Task: estimate the DFT (r2SCAN) result for a Zn atom (bonded to 4 O; 3.15 Å from the defect) at an O vacancy (charge 0; the missing O was bonded to 1 Ga and 3 Zn; nearest metals Ga at 1.5 Å, Zn at 1.6 Å, Zn at 2.7 Å, Zn at 2.8 Å and Zn at 3.1 Å) in gallium zinc oxide (amorphous, 1 Ga per 5 Zn) (remark: such values missed their lab check; a learned potential made the glass).
Answer: ⁶⁷Zn quadrupolar coupling constant C_Q -7.6 MHz and ηQ 0.54

Q: What does HSE06 on r²SCAN geometries give for a Zn atom (bonded to 4 O; to 5 O without the defect; 3.01 Å from the defect) at an O vacancy holding two H (charge 0; as two H on metals; the missing O was bonded to 2 Ga and 1 Zn; nearest metals Ga at 1.8 Å, Zn at 2.0 Å, Zn at 3.0 Å, Zn at 3.1 Å and Ga at 3.2 Å) in gallium zinc oxide (amorphous, 1 Ga per 1 Zn) (remark: such values missed their lab check; a learned potential made the glass; includes a lasting rearrangement of the glass)?
A: The ⁶⁷Zn quadrupolar coupling constant C_Q is 36.3 MHz.

Q: What does r²SCAN with semicore states give for a Zn atom (bonded to 4 O at 1.92 to 1.98 Å) (the higher in coupling of 2 such) in gallium zinc oxide (amorphous, 1 Ga per 2 Zn) (pristine structure from quench run 6) (remark: such values missed their lab check; a learned potential made the glass)?
A: The ⁶⁷Zn quadrupolar coupling constant C_Q is 19.8 MHz.

Task: estimate the HSE06 on r²SCAN geometries result for a Zn atom (bonded to 4 O; 3.75 Å from the defect) at interstitial H (charge -1; as H on metal; nearest metals In at 1.8 Å, Zn at 1.8 Å, Zn at 2.8 Å, Zn at 2.9 Å and Zn at 3.0 Å) in indium zinc oxide (amorphous, 1 In per 5 Zn) (remark: such values missed their lab check; a learned potential made the glass; usually not the lowest form at this charge).
Answer: ⁶⁷Zn quadrupolar coupling constant C_Q -21.4 MHz

Q: What does DFT (r2SCAN) give for a Zn atom (bonded to 4 O; 3.77 Å from the defect) at an O vacancy (charge 0; the missing O was bonded to 1 Ga and 2 Zn; nearest metals Zn at 1.3 Å, Ga at 1.6 Å, Ga at 2.8 Å, Zn at 2.9 Å and Zn at 3.4 Å) in In-Ga-Zn oxide (amorphous, 1:3:6 metal atomic ratio) (remark: such values missed their lab check; a learned potential made the glass; the sign means little, as η is near 1)?
A: The ⁶⁷Zn quadrupolar coupling constant C_Q is 17.8 MHz and the ηQ is 0.99.

Task: estimate the DFT (r2SCAN) result for a Zn atom (bonded to 4 O; 2.92 Å from the defect) at interstitial H (charge -1; as a hydroxyl; nearest metals Zn at 2.4 Å, Zn at 2.5 Å, Zn at 2.5 Å, Ga at 2.5 Å and Zn at 2.9 Å) in amorphous In-Ga-Zn oxide (In:Ga:Zn = 1:1:2) (remark: such values missed their lab check; a learned potential made the glass; it may ionize in a larger cell; metals trap two of the electrons, and in HSE06 such forms are almost never as stable as charge +1).
Answer: ⁶⁷Zn quadrupolar coupling constant C_Q -8.4 MHz and ηQ 0.83

Task: estimate the LAK on r²SCAN geometries result for a Zn atom (neighbours O at 1.92, 1.94, 1.98 and 2.00 Å; nearest metal Zn at 2.88 Å; 2.71 Å from the defect) at interstitial H (charge +1; as a hydroxyl; nearest metals Zn at 2.3 Å, Zn at 2.5 Å, Zn at 2.5 Å, In at 2.6 Å and Zn at 2.7 Å) in amorphous In-Zn oxide (In:Zn = 1:2) (remark: such values missed their lab check; a learned potential made the glass).
Answer: ⁶⁷Zn quadrupolar coupling constant C_Q 21.6 MHz and ηQ 0.75

Task: estimate the LAK on r²SCAN geometries result for a Zn atom (bonded to 4 O; 2.70 Å from the defect) at an O vacancy with one H 3.6 Å away (charge -1; as H on metal; the missing O was bonded to 1 In, 2 Ga and 1 Zn; the metals nearest to the vacant site are Ga at 1.3 Å, In at 1.7 Å, Zn at 2.7 Å, Ga at 3.1 Å and Zn at 3.3 Å) in In-Ga-Zn oxide (amorphous, 2:1:3 metal atomic ratio) (remark: such values missed their lab check; a learned potential made the glass; metals trap two of the electrons, and in HSE06 such forms are almost never as stable as charge +1).
Answer: ⁶⁷Zn quadrupolar coupling constant C_Q 30.2 MHz